DFT results

Crystal  Space group  Method  C$_{13}$ [GPa]  C$_{33}$ [GPa]  C$_{44}$ [GPa]  Voigt-Reuss-Hill Poisson ratio ν$_{VRH}$  v$_L$ (polycrystal) [km/s]  S-wave velocity of the polycrystalline material [km/s]
CsRbLi2S2  P4mm  PBEsol  15.54  28.68  12.37  0.235  3.551  2.090
intermetallic Sr$_2$MgLi  P4mm  HSE06  10.98  23.20  11.90  0.222  3.587  2.144